Formula & Space group & Functional & Remark & Result \\
\hline
RbBa2TaO5 & Immm & PBEsol & without LO-TO splitting & highest optical phonon frequency at Γ 673 cm⁻¹ \\
Rb2LiYI6 & Fm-3m & WC & - & ΔE_f -1.74 eV per atom \\